DFT results

Ca2AgN(001) slab (Cmcm), thickness t = 9.8 Å by r2SCAN meta-GGA -> specific surface energy 0.66 J m⁻²